{"formula": "AuCuGe₂", "sg": "P3̄m1, no. 164", "case": "(101̄0) slab, 3.4 Å film", "xc": "GGA-PBE", "mean nearest-neighbor separation [Å]": 2.466, "separation of the film's two opposite outermost atomic planes [Å]": 1.552, "shortest interatomic distance d_min [Å]": 2.422}